At the DFT-PBEsol level, a neutral germanium-site vacancy (site 1 of 5) in ordered Si0.5Ge0.5 (Cm) (30-atom simulation cell) shows a mean outward shift of the defect site's first shell of neighbours of -0.366 Å and a largest shift of a host atom of 0.411 Å.

According to PBE+D3(BJ), a neutral tin-site vacancy (site 1 of 2) in MoReSn2S8 (P3m1) (36-atom simulation cell) has a mean outward shift of the defect site's first shell of neighbours of -0.171 Å and a largest shift of a host atom of 0.283 Å.